[r2SCAN meta-GGA] ZrYN2 (R-3m, rhombohedral), spin-orbit: if heavy: logarithmic mean energy of the phonons that couple = 37.5 meV, London penetration depth without defects in r2SCAN, with any correction for spin-orbit coupling = 39 nm, coherence length without defects in r2SCAN, with any correction for spin-orbit coupling = 461 nm, spread of the superconducting gap over the Fermi surface in r2SCAN, with any correction for spin-orbit coupling = 41 %, product of λ and the phonons' mean square energy in r2SCAN, with any correction for spin-orbit coupling = 909 meV²
[r²SCAN+rVV10] Hg2CuBSe4 (I-42m, tetragonal): volume = 22.3 Å³ per atom
[r²SCANh] ZrMo2O8 (Pmn21): formation energy = -2.51 eV per atom
[r2SCAN meta-GGA] (110) AlNbHf2 surface (Cmcm, orthorhombic): surface energy = 1.97 J/m²